With SevenNet-0 (machine-learned potential), we obtain for Hf3TiO8 (C2/m) (biaxially strained by -0.8% in the (001) plane) an average volume per atom of 12.1 A^3/atom.